We ran transition-state theory on rev-vdW-DF2 with r²SCAN+rVV10's prefactor on a single In adatom on monolayer MoTe2 (remark: the same calculation in r2SCAN+rVV10 missed its lab check on barriers; the program warned about an electronic state) and found that its single-path hopping rate in the most favourable direction at 25 °C is 5.6e+10 s⁻¹.

When Ni/Mo(100) (single adatom) is calculated with transition-state theory on RPBE with PBEsol's prefactor (remark: the same calculation in r2SCAN+rVV10 missed its lab check on barriers), the single-path hopping rate in the most favourable direction at 25 °C is 7.2e-06 s⁻¹, the single-path hopping rate in the most favourable direction at 100 °C is 0.026 s⁻¹, the single-path hopping rate in the most favourable direction at 250 °C is 300 s⁻¹ and the single-path hopping rate in the most favourable direction at 400 °C is 53000 s⁻¹.